Calculated properties

Task: estimate the PET-MAD (a learned potential) result for Ge diffusion via the O–Si⁴⁺–O path around site 18 (∠Si–O–Si = 144° and 154°) in Si(001)/SiO2 interface model A at a strain of +0.7%.
Answer: energy change in the hop 1.08 eV and migration barrier 1.36 eV